DFT results

Calculations on the gas-phase dissociation Hf(NMe2)(OH)2⁻ → Hf(OH)2⁻ + NMe2 with ωB97M-V//ωB97X-D3(BJ) (remark: not checked against measurements) yield a reaction energy for dissociation at 0 K of 3.88 eV. Calculations on interstitial Mg in 4H-SiC [P63mc] (4H polytype, charge +2) with HSE06 (remark: from a small supercell, whose images affect the defect strongly) yield a magnesium–carbon distance for the 3 closest carbon neighbors of 2.02 Å, a harmonic magnesium–carbon stretch constant for the 3 closest carbon atoms of 8.4 eV/Å², a magnesium–silicon distance for the 3 closest silicon neighbors of 2.23 Å, a harmonic magnesium–silicon stretch constant for the 3 closest silicon atoms of 12.7 eV/Å², a d(Mg–C) for the 4th–6th nearest C atoms of 2.37 Å and a radial spring constant between magnesium and the 4th to 6th closest carbon atoms of 0.1 eV/Å². With r²SCAN, we obtain for interstitial O at the asymmetric 22° grain boundary (10 -9 -1 7)/(5 -11 6 7) in hcp Ru (site ranked 85 of 136 from the most stable by a learned potential, 0.84 solute atoms per nm²) a nearest-neighbour O–Ru spacing (minimum) of 2.01 Å, an oxygen solute charge by Bader partitioning of -0.97 e and a volume of the Voronoi polyhedron around the O solute of 11.5 Å³. With PBE0-D3(BJ), we obtain for gaseous MoHCl4 a dipole moment of 0.12 D, a HOMO energy level of -7.23 eV, a calculated E_gap (HOMO-LUMO) of 2.90 eV, a ZPVE of 34.4 kJ mol⁻¹, a standard molar entropy S°_m(298 K) of 389 J/(mol K) and a calculated harmonic wavenumber of the strongest IR absorption band of 400 cm^-1. Calculations on the point defect Taᵢ in PZT 50/50 (Pb₂ZrTiO₆) [R3m, rhombohedral] with HSE06 (remark: a lower state may be missing; the guest may have taken a host atom's site; an unsure finite-size correction; this method missed its lab check on levels) yield a luminescence band width at 300 K for capture of a hole by the defect with charge +4 of 0.49 eV. With transition-state theory on optB88-vdW//r²SCAN+rVV10, we obtain for Si3H8 adsorbed on amorphous SiO₂ with 4.1×10¹⁴ OH/cm² (1.45 nm² cell) (remark: not checked against measurements; one patch of a glass that a learned potential made; the slab has a lower form) an Arrhenius desorption activation energy of the intact molecule at 250 °C of 0.78 eV, a log10 of the molecular desorption rate constant in s⁻¹ at 150 °C of 7.8, a log10 of the molecular desorption rate constant in s⁻¹ at 250 °C of 9.6, a log10 of the molecular desorption rate constant in s⁻¹ at 350 °C of 10.8 and a log10 of the molecular desorption rate constant in s⁻¹ at 450 °C of 11.6. With r²SCAN, we obtain for Si on Al's site next to Si on Al's site in α-Al2O3 [R-3c] (charge -2, atom: Si with 3 O at 1.89 Å, 1 Si at 2.17 Å and 1 Al at 2.45 Å, part of the defect) (remark: leaves out electrons in basins with no nucleus) a ground-state partial charge on silicon from Bader analysis of 1.51 e. Calculations on a Si atom (bonded to 1 H at 1.59 Å and 3 Si at 2.33 to 2.34 Å; bonded to the added H; 7.0 Å into the Si from the Si/SiO2 interface at the channel's upper face) at interstitial H (charge +1; 7.8 Å into the Si from the Si/SiO2 interface at the channel's lower face) in a stack of HfO2/SiO2 on Si(001) with HSE06 (remark: one small model of the interface) yield a ground-state intrinsic atomic orbital (IAO) charge on the silicon atom of 0.22 e.